DFT results

r2SCAN meta-GGA predicts that USn (R-3m) (+1.6% uniaxial strain along [0001]) (remark: doubtful) has a lowest optical phonon at the zone centre (negative if imaginary) of 51.57 cm⁻¹.
rev-vdW-DF2 gives Cu2In2O2SSe (P4mm) a density of states within about 0.2 eV of the Fermi level of 0.282 states/eV per atom.
optPBE-vdW predicts that MgLaPd (P-62m) has a theoretical band gap of 0.0 eV.
vdW-DF-C09 gives FeAu2Ga (Fm-3m) (remark: not the ground state) a density of states within about 0.2 eV of the Fermi level of 1.132 states/eV per atom, a mean Fermi velocity of 2.730 10⁵ m/s, a spin polarisation near the Fermi level of -74.32 % and a largest spin moment on one atom of 2.884 μB.